DFT results

- tetragonal SrTiO$_3$, titanium-site copper, substituted fraction x = 1/8: PBEsol substitution energy E$_{sub}$ 9.60 eV
- rock-salt InAs (space group Fm-3m), Ge substituting for In, 1 in 16: PET-OMAD-S (machine-learned potential) substitution energy E$_{sub}$ 0.35 eV
- Ca$_3$Mg$_2$Ag (space group P4/mmm, tetragonal), magnesium-site zinc, substituted fraction x = 1/8: r²SCAN+rVV10 substitution energy E$_{sub}$ -0.10 eV
- CaV2O5 (space group P21/m), Pb substituting for V, 1 in 8: r2SCAN substitution energy E$_{sub}$ 5.35 eV
- In2SeS (space group P3m1), As substituting for Se (site 2 of 3), 1 in 9: PET-OMat-S (machine-learned potential) (remark: doubtful: it includes the strain energy of another functional's geometry) substitution energy E$_{sub}$ 1.65 eV
- Y$_2$Rh$_5$P$_2$ (space group P4/mmm, tetragonal), phosphorus-site tellurium, substituted fraction x = 1/8: r²SCAN+SOC (remark: doubtful: it includes the strain energy of another functional's geometry) substitution energy E$_{sub}$ 2.19 eV
- CaCu$_4$As$_2$ (space group R-3m, rhombohedral), copper-site mercury (next to 4 As and 6 Cu), substituted fraction x = 1/16: GAM (remark: doubtful: it includes the strain energy of another functional's geometry) substitution energy E$_{sub}$ 1.88 eV
- Hf$_4$NiAl (space group I422, tetragonal), aluminum-site gallium, substituted fraction x = 1/4: SG4 substitution energy E$_{sub}$ -0.62 eV
- CrB-type ScSi, scandium-site calcium, substituted fraction x = 1/14: PBEsol substitution energy E$_{sub}$ 1.20 eV
- AgHg2AlS4 (space group I-42m), Sb substituting for Hg, 1 in 8: LDA (remark: doubtful: it includes the strain energy of another functional's geometry) substitution energy E$_{sub}$ 1.64 eV
- TaV$_2$SnS$_8$ (space group P2/m, monoclinic), vanadium-site indium (site 2 of 2), substituted fraction x = 1/4: r²SCAN+D3(BJ)-ATM (remark: doubtful: it includes the strain energy of another functional's geometry) substitution energy E$_{sub}$ 1.83 eV
- CaAgBi (space group Cmc2$_1$, orthorhombic), silver-site magnesium, substituted fraction x = 1/8: r2SCAN substitution energy E$_{sub}$ 0.44 eV
- epsilon-InSe (space group P-6m2, hexagonal), selenium-site ruthenium (site 1 of 2), substituted fraction x = 1/16: PET-OMat-S (machine-learned potential) (remark: doubtful: it includes the strain energy of another functional's geometry) substitution energy E$_{sub}$ 4.30 eV
- TiZr$_2$TaSe$_8$ (space group C2/m, monoclinic), selenium-site arsenic (site 1 of 4), substituted fraction x = 1/16: r2SCAN (remark: doubtful: it includes the strain energy of another functional's geometry) substitution energy E$_{sub}$ 1.16 eV
- In5GaP3Sb3 (space group P3m1), Sn substituting for Sb (site 1 of 3), 1 in 9: r2SCAN substitution energy E$_{sub}$ 0.87 eV
- Ca3Au4Sn (space group R-3m), Pt substituting for Au (14-fold site), 1 in 16: r2SCAN substitution energy E$_{sub}$ -0.13 eV
- Hf$_5$Sn$_3$ (space group P6$_3$/mcm, hexagonal), hafnium-site niobium (8-fold site), substituted fraction x = 1/20: OFR2 (remark: doubtful: it includes the strain energy of another functional's geometry) substitution energy E$_{sub}$ 0.11 eV
- Ga2Al3P4Sb (space group Imm2), As substituting for P (site 3 of 4), 1 in 12: PBEsol substitution energy E$_{sub}$ 0.21 eV
- La8Rh5Ag (space group I-4), Zr substituting for La (next to 1 Ag and 2 Rh), 1 in 16: PET-OMAD-S (machine-learned potential) substitution energy E$_{sub}$ 0.37 eV
- HfNb$_2$Mo$_3$ (space group P4/mmm, tetragonal), niobium-site scandium, substituted fraction x = 1/8: r2SCAN substitution energy E$_{sub}$ 1.21 eV
- CaSb (space group P-62m, hexagonal), antimony-site silicon (site 2 of 2), substituted fraction x = 1/18: optB86b-vdW (remark: doubtful: it includes the strain energy of another functional's geometry) substitution energy E$_{sub}$ 1.52 eV
- Cd$_4$Zn$_2$STe$_5$ (space group Cm, monoclinic), tellurium-site phosphorus (site 1 of 5), substituted fraction x = 1/15: PET-OMAD-S+D3(BJ) (machine-learned potential) substitution energy E$_{sub}$ 0.90 eV
- NbI$_5$ (space group P2$_1$/c, monoclinic), iodine-site selenium (site 2 of 5), substituted fraction x = 1/20: rev-vdW-DF2 (remark: doubtful: it includes the strain energy of another functional's geometry) substitution energy E$_{sub}$ 1.19 eV
- NiV$_2$Se$_6$ (space group C2/m, monoclinic), selenium-site arsenic (site 2 of 3), substituted fraction x = 1/18: PET-MAD-S 1.6 (machine-learned potential) (remark: doubtful: it includes the strain energy of another functional's geometry) substitution energy E$_{sub}$ 0.98 eV